Calculated properties

the study of a defect (r²SCAN, against HSE06's band edges) predicts that interstitial H in Ag3TaTe3Se (Pmn21) has an E_f(defect) at E_F = (E_V + E_C)/2 for the most favorable chemical potentials of 1.34 eV. r²SCAN+rVV10 predicts that 1T-TaSe2 has a formation energy from the elements of -0.91 eV atom⁻¹. r²SCAN gives Ti4Os2O (Fd-3m) an average volume per atom of 13.9 A^3/atom. r²SCAN+rVV10 gives Hf3Cu3Sn3Sb (R3c) a ρ of 10.55 g/cm3, a decomposition energy (negative if stable) of 76 meV per atom, a cohesive energy of 4.82 eV atom⁻¹ and a Fermi-level density of states of 0.04 per eV per atom.